Formula, Space group, Method, States at the Fermi level [per eV per atom]
BaMg6Zn2, P4/mmm, r2SCAN, 0.49
YScAgAu, "P4mm, tetragonal", r2SCAN, 0.62
LaPd₂Au₃, "Imm2, orthorhombic", r2SCAN, 0.17
Ti₄Bi₂P, "I4/mcm, tetragonal", r2SCAN, 0.73
SrCa₂Ga₂Al₂, "R3̄m, rhombohedral", r2SCAN, 0.48
Nb₂Ni₂In, "P4/mbm, tetragonal", r2SCAN, 0.68
Ti₂VRu, "P4/mmm, tetragonal", r2SCAN, 0.70
Sr₃Mn₂RhO₉, "P3̄m1, trigonal", r2SCAN+U, 0.25
MnCu₆Zn₅, "Immm, orthorhombic", r2SCAN, 0.26
ZrNb₄Ru₅, "P4/mmm, tetragonal", r2SCAN, 1.02
Ce₇Rh₃, "P6₃mc, hexagonal", r2SCAN, 1.74
YScZn₆, "P4/mmm, tetragonal", r2SCAN, 0.30
Ag6ZnIn, P4/mmm, r2SCAN, 0.27
Y₃Pd₂Au, "P4/mmm, tetragonal", r2SCAN, 0.61
Au₃AlBi₂, "Pm, monoclinic", r2SCAN, 0.35
Mg₁₇Al₁₂, "I4̄3m, cubic", r2SCAN, 0.34